Within r²SCAN with HSE06 band edges, Pd on In's site in wurtzite InN in P63mc (with chemical potentials relative to the elements of -1.53 eV for Pd and 0 eV for In) (remark: an unsure finite-size correction; not checked against measurements) is found to have a defect formation energy at the valence band maximum (q = +1) of 4.66 eV, a defect formation energy at the valence band maximum (q = 0) of 5.32 eV and a defect formation energy at the valence band maximum (q = -1) of 6.97 eV. Within r²SCAN+rVV10 with HSE06 band edges, a W interstitial in stibnite Sb₂S₃ in Pnma (in the growth that favours it most, with chemical potentials relative to the elements of -1.68 eV for W) (remark: a lower state may be missing; an unsure finite-size correction; not checked against measurements) is found to have a defect formation energy at the valence band maximum (q = +6) of -2.04 eV. Within r²SCAN with HSE06 band edges, Cu incorporated on the Si sublattice in zircon (ZrSiO₄) (in the growth that favours it most, with chemical potentials relative to the elements of -0.47 eV for Cu and -7.11 eV for Si) (remark: not checked against measurements) is found to have a defect formation energy at the valence band maximum (q = +1) of 2.87 eV, a defect formation energy at the valence band maximum (q = 0) of 3.67 eV, a defect formation energy at the valence band maximum (q = -1) of 5.34 eV, a defect formation energy at the valence band maximum (q = -2) of 8.36 eV, a defect formation energy at the valence band maximum (q = -3) of 13.38 eV and a ΔHf (EF = E_VBM + Eg/2) of 1.92 eV. Ce incorporated on the Zn sublattice in ordered ZnSe₀.₂₅S₀.₇₅ in P4̄3m (an ordered alloy, in the growth that favours it most, with chemical potentials relative to the elements of -3.15 eV for Ce and -0.01 eV for Zn) was studied in r²SCAN with HSE06 band edges (remark: not checked against measurements), where its defect formation energy at the valence band maximum (q = +2) equals 0.01 eV, its defect formation energy at the valence band maximum (q = +1) equals 0.12 eV, its defect formation energy at the valence band maximum (q = 0) equals 2.92 eV, its defect formation energy at the valence band maximum (q = -1) equals 6.05 eV and its ΔHf (EF = E_VBM + Eg/2) equals 1.64 eV. Within HSE06, Ru incorporated on the Si sublattice in hafnon (HfSiO₄) (with the pure elements as reservoirs) (remark: a hybrid suits this metal reservoir poorly; not checked against measurements) is found to have a defect formation energy at the valence band maximum (q = -3) of 23.45 eV and a defect formation energy at the valence band maximum (q = -4) of 29.69 eV. A W interstitial in Al₇BN₈ in Cm (an ordered alloy, in the growth that favours it most, with chemical potentials relative to the elements of 0 eV for W) was studied in r²SCAN with HSE06 band edges (remark: a lower state may be missing; not checked against measurements), where its defect formation energy at the valence band maximum (q = -4) equals 25.12 eV and its ΔHf (EF = E_VBM + Eg/2) equals 4.85 eV. Within r²SCAN+rVV10 with HSE06 band edges, a B interstitial in ordered GeSe₀.₂₅S₀.₇₅ in P1̄ (an ordered alloy, in the growth that favours it most, with chemical potentials relative to the elements of -0.38 eV for B) (remark: a lower state may be missing; not checked against measurements) is found to have a defect formation energy at the valence band maximum (q = +3) of 0.85 eV, a defect formation energy at the valence band maximum (q = +2) of 1.19 eV, a defect formation energy at the valence band maximum (q = +1) of 1.55 eV, a defect formation energy at the valence band maximum (q = 0) of 2.63 eV, a defect formation energy at the valence band maximum (q = -2) of 4.43 eV and a defect formation energy at the valence band maximum (q = -3) of 5.55 eV. Within r²SCAN+rVV10 with HSE06 band edges, C on Mg's site in MgZnSe2 in P-4m2 (an ordered alloy, in the growth that favours it most, with chemical potentials relative to the elements of 0 eV for C and -2.88 eV for Mg) (remark: not checked against measurements) is found to have a defect formation energy at the valence band maximum (q = +2) of 2.49 eV, a defect formation energy at the valence band maximum (q = +1) of 3.53 eV, a defect formation energy at the valence band maximum (q = 0) of 4.92 eV, a defect formation energy at the valence band maximum (q = -1) of 6.74 eV, a defect formation energy at the valence band maximum (q = -2) of 9.28 eV and a ΔHf (EF = E_VBM + Eg/2) of 4.92 eV.